a (110)-oriented antifluorite dimagnesium germanide surface (Fm-3m) (13.5 Å film) was studied in PET-MAD-S 1.6+D3(BJ) (machine-learned potential), where its surface energy equals 1.1 J/m². Within DFT (PBEsol), a (100)-oriented Ga1 Mg1 Zn1 surface (C2/m) (11.3 Å film) is found to have a surface energy of 0.9 J/m². Within DFT (PBEsol), the (100) surface of IrPt4Pd3 (I4/mmm) (3.9 Å film) (remark: doubtful: the cells may differ in a second way, such as a distortion that only some of them made, so their differences needn't come from the stated change) is found to have a surface energy of 2.2 J/m². a (001)-oriented clinopyroxene CaFeGe2O6 surface (7.8 Å film) was studied in DFT (PBEsol), where its surface energy equals 0.9 J/m². Within r²SCAN+rVV10, a (100)-oriented Ca1 Ge1 Pt1 surface (Imm2) (10.8 Å film) (remark: doubtful: it includes the strain energy of another functional's geometry) is found to have a surface energy of 1.3 J/m². Within DFT (r2SCAN), a (010)-oriented C4 Hf1 Mo1 Ti2 surface (C2/m) (4.6 Å film) is found to have a surface energy of 3.5 J/m². Within DFT (PBEsol), a (110)-oriented Fe4 Ge1 surface (I4/m) (4.4 Å film) is found to have a surface energy of 3.1 J/m². a (110)-oriented Ag4 Se5 Te1 surface (I4/m) (18.5 Å film) was studied in DFT (LDA) (remark: doubtful: it includes the strain energy of another functional's geometry), where its surface energy equals 0.6 J/m². Within BEEF-vdW, a (110)-oriented C1 Mo1 Ti1 surface (I4_1md) (4.5 Å film) (remark: doubtful: it includes the strain energy of another functional's geometry) is found to have a surface energy of 2.7 J/m². The (100) surface of Ca2AsH (P4/nmm) (4.4 Å film) was studied in SevenNet-l3i5 (machine-learned potential), where its surface energy equals 0.4 J/m². a (11-20)-oriented Al3 Cu2 surface (P-3m1) (8.2 Å film) was studied in DFT (r2SCAN), where its surface energy equals 1.1 J/m². Within MS-B86bl, the (100) surface of Hf6C3N2O (C2/m) (6.8 Å film) (remark: doubtful: it includes the strain energy of another functional's geometry) is found to have a surface energy of 1.9 J/m². The (100) surface of TiNi3Al4 (I4/mmm) (9.7 Å film) was studied in hybrid DFT (HSE06) (remark: doubtful: it includes the strain energy of another functional's geometry), where its surface energy equals 1.8 J/m². Within BLYP, a (110)-oriented H6 Os1 Sr2 surface (Fm-3m) (5.3 Å film) (remark: doubtful: it includes the strain energy of another functional's geometry) is found to have a surface energy of 0.6 J/m². Within r²SCAN+rVV10, the (100) surface of TaMo2Si6 (C2/m) (17.8 Å film) (remark: doubtful: it includes the strain energy of another functional's geometry) is found to have a surface energy of 2.7 J/m². Within PET-OMAD-S (machine-learned potential), a (110)-oriented Nb1 Pd1 Ti1 Zn1 surface (P4mm) (4.0 Å film) is found to have a surface energy of 1.8 J/m². Within PBEsol+SOC, a (311)-oriented thorium(IV) sulfide surface (Fm-3m) (11.9 Å film) is found to have a surface energy of 1.0 J/m². a (100)-oriented Mg2 Sc1 Zn1 surface (I4/mmm) (11.3 Å film) was studied in SOGGA (remark: doubtful: it includes the strain energy of another functional's geometry), where its surface energy equals 1.2 J/m². a (010)-oriented Al2 As2 In1 N1 surface (Cm) (5.6 Å film) was studied in MS-PBEl (remark: doubtful: it includes the strain energy of another functional's geometry), where its surface energy equals 0.6 J/m². Within optB86b-vdW, a (311)-oriented protactinium(IV) oxide surface (Fm-3m) (8.1 Å film) (remark: doubtful: it includes the strain energy of another functional's geometry) is found to have a surface energy of 2.1 J/m². a (11-20)-oriented Hg1 S3 Te1 Zn3 surface (P3m1) (6.0 Å film) was studied in DFT (LDA) (remark: doubtful: it includes the strain energy of another functional's geometry), where its surface energy equals 0.4 J/m². a (010)-oriented Cu2 Ge1 Hg1 S1 Se3 surface (Cm) (16.1 Å film) was studied in r²SCAN+D3(BJ)-ATM+SOC (remark: doubtful: it includes the strain energy of another functional's geometry), where its surface energy equals 0.6 J/m². a (101)-oriented Nb5 Ta4 Ti1 surface (P4/mmm) (9.6 Å film) was studied in r²SCAN+SOC (remark: doubtful: it includes the strain energy of another functional's geometry), where its surface energy equals 2.5 J/m². The (110) surface of ScNiAl4 (P21/m) (3.8 Å film) was studied in BEEF-vdW (remark: doubtful: it includes the strain energy of another functional's geometry), where its surface energy equals 1.6 J/m². a (11-20)-oriented Ag2 Cu7 surface (P-31m) (9.1 Å film) was studied in DFT (r2SCAN), where its surface energy equals 1.4 J/m². a (001)-oriented C2 Nb2 V1 surface (C2/m) (22.1 Å film) was studied in DFT (PBEsol), where its surface energy equals 2.9 J/m². a (010)-oriented Ag1 Cd2 Ga1 Se4 surface (Cm) (8.4 Å film) was studied in SevenNet-0 (machine-learned potential), where its surface energy equals 0.2 J/m². a (100)-oriented Au1 Hf1 Nb1 surface (P4/nmm) (5.1 Å film) was studied in MS0 (remark: doubtful: it includes the strain energy of another functional's geometry), where its surface energy equals 2.2 J/m². Within hybrid DFT (HSE06), a (11-20)-oriented Ga1 Ge1 Y1 surface (P3m1) (8.2 Å film) (remark: doubtful: it includes the strain energy of another functional's geometry) is found to have a surface energy of 0.9 J/m². Within DFT (PBEsol), a (100)-oriented In1 La4 Te3 surface (I4/mmm) (12.8 Å film) is found to have a surface energy of 0.6 J/m². Within hybrid DFT (HSE06), a (11-20)-oriented N1 Sc2 Sn1 surface (P6_3/mmc) (8.2 Å film) (remark: doubtful: it includes the strain energy of another functional's geometry) is found to have a surface energy of 1.5 J/m². Within DFT (PBEsol), a (10-10)-oriented Ir1 Mg3 Pt2 Y3 surface (P-62m) (6.3 Å film) is found to have a surface energy of 1.3 J/m².